Simulation summary

We ran optB88-vdW//rev-vdW-DF2 on the reaction Rh(C2H4)2(Cp)* + H* → Rh(C2H4)2* + CpH* on Al/Rh-terminated RhAl(110) (remark: this method puts whole depositions too far uphill) and found that its reaction energy (each species adsorbed separately) is -1.50 eV. When methoxo(methyl)bis(methylcyclopentadienyl)hafnium adsorbed on a full inhibitor layer of aniline (bound by aniline → C6H6N* + ½ H2; 2.0 per nm²) on bare W(110) (1.48 nm² cell) is calculated with transition-state theory on r²SCAN+rVV10 (remark: not checked against measurements; with estimated vibrations), the Arrhenius activation energy of molecular desorption (250 °C) is 1.01 eV, the log10 of the prefactor of molecular desorption in s⁻¹ (250 °C) is 18.8, the log10 of the rate constant of molecular desorption in s⁻¹ (150 °C) is 6.7, the log10 of the rate constant of molecular desorption in s⁻¹ (250 °C) is 9.0 and the log10 of the rate constant of molecular desorption in s⁻¹ (350 °C) is 10.5.